crystal & symmetry & system & method & result & experiment \\
\hline
C1 Mo1 N1 Nb1 & P3m1 & - & GGA-PBE & a-axis lattice constant 2.966 Å; cell parameter along the c axis 5.523 Å & - \\
L12 VPt3 & - & Ti_V defect, 12.5% Ti & GGA-PBEsol & a-axis lattice constant 3.870 Å; mean distance between the dopant and its 12 nearest neighbours 2.741 Å; relative change in mean atomic volume 0.369 % & - \\
Al1 Nb1 Ru2 & P4/mmm & Ga_Al defect, 12.5% Ga & DFT-LDA & a-axis lattice constant 3.065 Å; cell parameter along the c axis 6.001 Å; mean distance between the dopant and its 8 nearest neighbours 2.618 Å; relative change in mean atomic volume 0.100 % & - \\
C1 Hf2 N1 & R-3m & P_C defect, 25% P & GGA-PBEsol & a-axis lattice constant 3.287 Å; cell parameter along the c axis 16.00 Å; mean distance between the dopant and its 6 nearest neighbours 2.423 Å; relative change in mean atomic volume 5.328 % & - \\
As3 Ga2 In4 P3 & Cm & - & r2SCAN meta-GGA & a-axis lattice constant 18.05 Å; lattice constant b 4.135 Å; cell parameter along the c axis 8.297 Å & - \\
nitratine (NaNO3) & - & Li_Na defect, 1 in 8 & r2SCAN meta-GGA & a-axis lattice constant 5.014 Å; cell parameter along the c axis 16.12 Å; mean distance between the dopant and its 6 nearest neighbours 2.190 Å; relative change in mean atomic volume -2.746 % & - \\
SiGe & Imm2 & As substituting for Ge (site 1 of 5), 20% As & GGA-PBE & a-axis lattice constant 3.963 Å; lattice constant b 3.990 Å; cell parameter along the c axis 28.09 Å; mean distance between the dopant and its 4 nearest neighbours 2.516 Å; relative change in mean atomic volume 1.150 % & - \\
cubic BAs & F-43m & - & GGA-PBEsol & a-axis lattice constant 4.775 Å; ρ 5.232 g/cm3; mean nearest-neighbor separation 2.067 Å; average distance from B to its 4 nearest neighbors 2.067 Å & a = 4.777 Å, density 5.22 g/cm³ \\